With r2SCAN+rVV10, we obtain for Bᵢ in orthorhombic Sb₂Se₃ a shortest B–Se bond length, q = +3 of 2.05 Å, a shortest B–Se bond length, q = +1 of 2.04 Å and a shortest B–Se bond length, q = -1 of 2.05 Å.
With HSE, we obtain for Bᵢ in rhombohedral Bi₂Se₃ [No. 166] a shortest B–Se bond length, q = +3 of 2.06 Å and a shortest B–Se bond length, q = +1 of 2.08 Å.
Calculations on B on Zn's site in MgZn3Se4 [P-43m] (an ordered alloy) with DD-RSH-CAM yield a shortest B–Se bond length, q = +1 of 2.11 Å, an off-center displacement of B (charge state +1) of 0.03 Å, a shortest B–Se bond length, q = -1 of 2.07 Å and an off-center displacement of B (charge state -1) of 1.26 Å.
With HSE, we obtain for interstitial B in cristobalite-like GeSe2 [I-42d] a shortest B–Se bond length, q = -3 of 1.99 Å.